formula & case & theory & remark & ΔE$_B$(Al 2p3/2) relative to the substrate line [eV] & initial-state Al 2p3/2 chemical shift referenced to the substrate signal [eV] & final-state contribution to the Al 2p3/2 core-level shift relative to the substrate peak [eV] \\
\hline
amorphous Al$_2$O$_3$ with a surface fluorine density of 7.2 nm⁻² & surface Al atom (bonded to F and 4 O, and to N of the adsorbate; 1.7 Å below the adsorbate-free surface's top heavy atom) beside intact adsorbed SiMe2(NMe2)2, surface coverage 0.90 nm⁻² & r²SCAN ΔSCF on r²SCAN+rVV10 geometries & its lab check passed, but had no case like this; one small patch, and a learned potential made the glass; the surface is metastable, as it has a lower form & 0.59 & 0.67 & -0.08 \\